Computed values

r²SCAN run on Sb2O3 (Pnma) finished: theoretical band gap Eg = 3.50 eV; vs experiment: Sb2O3 (phase not stated): band gap 4.2 eV
HSE06 run on NaLaBiScO6 (Pc) finished: theoretical band gap Eg = 3.61 eV
r²SCANh run on Ag31TlS16 (Imm2) finished: theoretical band gap Eg = 1.44 eV
HSE06 run on Ca8Sn2Te9 (R-3m) finished: theoretical band gap Eg = 0.56 eV
r²SCANh run on AuCa2N (R-3m) finished: theoretical band gap Eg = 1.46 eV
HSE06 run on Cs3TaTe4 (Pnma) finished: theoretical band gap Eg = 2.38 eV
vdW-DF-cx run on ThTe3 (P21/m) finished: theoretical band gap Eg = 0.25 eV
r²SCAN run on HfTcRhIn (F-43m) finished: theoretical band gap Eg = 0.00 eV
HSE06 run on HfO2 (P-3m1) finished: theoretical band gap Eg = 6.13 eV; vs experiment: HfO2 (monoclinic, P21/c): band gap 5.8 eV
r²SCAN run on La3Sb2Se3 (P4/nmm) finished: theoretical band gap Eg = 0.00 eV
r²SCAN+rVV10 run on ordered In0.875Al0.125As (F-43m) finished: theoretical band gap Eg = 0.40 eV
r²SCAN+rVV10 run on AlMg4Na (P-6m2) finished: theoretical band gap Eg = 0.00 eV
HSE06 run on WSi2N4 (P-6m2) finished: theoretical band gap Eg = 2.51 eV
HSE06 run on W3TeO12 (P1) finished: theoretical band gap Eg = 3.33 eV
HSE06 run on ErOF (Pnma) (remark: 4f levels left out) finished: theoretical band gap Eg = 7.34 eV
HSE06+D3 run on ZnAlAsTe (R3m) finished: theoretical band gap Eg = 2.09 eV
r²SCAN+D4 run on SbTe2 (C2/m) finished: theoretical band gap Eg = 0.00 eV
HSE06 run on HfYRb2O3N (Cmce) finished: theoretical band gap Eg = 3.61 eV
r²SCAN run on Zn2Li3SbO6 (C2/m) finished: theoretical band gap Eg = 3.37 eV
r²SCANh run on Ta3AuLu12O28 (P-1) finished: theoretical band gap Eg = 2.41 eV
HSE06 run on YLa2B3O9 (C2/c) finished: theoretical band gap Eg = 6.82 eV
PBEsol run on ordered Hf0.25Zr0.75C (Pm-3m) finished: theoretical band gap Eg = 0.00 eV
r²SCAN run on Sc3La3Sr3Ge2SiO18 (P3) finished: theoretical band gap Eg = 4.68 eV
r²SCAN run on TaHf5Tl2Sb3S18 (P321) finished: theoretical band gap Eg = 1.47 eV
r²SCAN run on SrGeN2 (Pbca), no spin finished: theoretical band gap Eg = 3.08 eV
HSE06 run on Bi2Ca4O (I4/mmm) finished: theoretical band gap Eg = 1.42 eV
HSE06 run on Cu2Sr8Li2NaSi4I2Cl3 (R-3m) finished: theoretical band gap Eg = 0.59 eV
GW (G0W0@r²SCAN) run on Si3C5 (I-42m), start: r²SCAN finished: theoretical band gap Eg = 2.43 eV
r²SCAN run on BeAg11Mg4 (I4/mmm) finished: theoretical band gap Eg = 0.00 eV
DD-RSH-CAM with spin-orbit coupling run on Sr2RbNF2 (P-3m1) finished: theoretical band gap Eg = 3.34 eV
r²SCAN run on In5IrTh3 (P-62m) finished: theoretical band gap Eg = 0.00 eV
r²SCAN+D4 run on rhombohedral graphite (C) finished: theoretical band gap Eg = 0.00 eV; vs experiment: C (diamond, Fd-3m): band gap 5.5 eV (298 K)